{"compound": "Ca₃NTl", "space_group": "Pm3̄m, #221", "method": "r2SCAN", "volume per atom [Å³/atom]": 23.8}
{"compound": "F₆Rb₂Th", "space_group": "P6̄2m, #189", "method": "HSE06", "calculated minimum direct energy gap [eV]": 8.80}
{"compound": "Cu2ZrCl6", "space_group": "C2", "method": "the Bethe-Salpeter equation (on r²SCAN's bands)", "BSE-calculated electron–hole binding energy of the lowest-lying spin-singlet exciton [eV]": 0.561, "energy of the first bright exciton relative to the lowest singlet exciton [meV]": 0.000, "total oscillator strength f_tot of the first bright exciton [per nm³]": 0.25, "ΔE_ST [meV]": 43.2}
{"compound": "zinc blende InSb", "space_group": "F4̄3m, #216", "method": "r²SCAN+rVV10", "mass per unit volume [g cm⁻³]": 5.65, "energy above the convex hull of competing phases [meV/atom]": -184, "cohesive energy E_c [eV atom⁻¹]": 2.91, "experimental value": "density 5.78 g/cm³ (300 K), cohesive energy 538 kJ/mol (zincblende, 298 K, atomization enthalpy from thermochemical data)"}
{"compound": "Mg₃SiSr", "space_group": "P4/nmm, #129", "method": "r2SCAN", "E_f [eV atom⁻¹]": -0.24}
{"compound": "BiNa₅O₅", "space_group": "C2/m, #12", "method": "r2SCAN", "electron density-of-states effective mass [m_0]": 0.43, "smallest principal value of the conduction-band effective mass tensor [m_0]": 0.37, "heaviest principal electron mass [m_0]": 0.50, "splitting between the lowest and next conduction bands at the conduction band minimum [eV]": 2.89, "valence-band DOS effective mass [m_0]": 16.40, "hole effective mass in the lightest direction [m_0]": 3.25}
{"compound": "CuPtZr₄", "space_group": "I422, #97", "method": "r2SCAN", "net spin moment [μ_B/atom]": 0.00}
{"compound": "BaCuLuSe₃", "space_group": "Cmcm, #63", "method": "PBE", "mass per unit volume [g cm⁻³]": 6.64, "energy above the convex hull of competing phases [meV/atom]": -52, "cohesive energy E_c [eV atom⁻¹]": 4.46}
{"compound": "MnO(OH)", "space_group": "Cm", "method": "r2SCAN", "net spin moment [μ_B/atom]": 0.00}
{"compound": "KAgO", "space_group": "Cmme", "method": "r2SCAN", "hole effective mass in the heaviest direction [m_0]": 6.026, "smallest direct gap between the top two valence bands near the band edge [eV]": 0.39}
{"compound": "Ti2AlB2", "space_group": "P-6m2", "method": "phonons alone in PBEsol, at 300 K", "300 K mean free path of conduction electrons [nm]": 12.6}
{"compound": "GeI₂La₂", "space_group": "R3̄m, #166", "system": "temperature: 300", "method": "Boltzmann equation in PET-MAD, on a structure that the potential relaxed and DFT didn't", "average lattice thermal conductivity at room temperature from the Boltzmann transport equation with a machine-learned potential [W/mK]": 3.10, "κ_ph at room temperature along the most thermally conductive direction, from the BTE using a machine learning potential (MLP) [W/mK]": 4.50, "phonon thermal conductivity κ_ph in the direction where it is lowest, from the Boltzmann equation with an ML potential at room temperature [W/mK]": 0.30, "anisotropy factor κ_lat(max)/κ_lat(min) at room temperature from the BTE with MLIP force constants": 14.88, "directionally averaged lattice thermal conductivity κ_L of the isotopically pure crystal at room temperature from the phonon BTE with an ML potential [W/mK]": 3.11, "average phonon linewidth as a percentage of frequency at room temperature from a BTE calculation with a machine learning potential (MLP) [%]": 1.3}